Simulation summary

| formula | symmetry | case | method | remark | ΔE relative to Imm2 [meV atom⁻¹] |
|---|---|---|---|---|---|
| 2H-silicon carbide | P6₃mc | started as wurtzite | PET-MAD-S 1.6 (machine-learned potential) | - | -666.8 |
| SnSi₂ | Fm3̄m | - | PBEsol | doubtful: it includes the strain energy of another functional's geometry | 577.1 |